Calculated properties

ThSnAs (P4/nmm, no. 129) by r2SCAN => net magnetization 0.00 μB/atom